Calculated properties

1. Be5Hf intermetallic in P6/mmm: WC density of electronic states g(E) within roughly 0.2 eV on either side of the Fermi level 0.249 states/eV per atom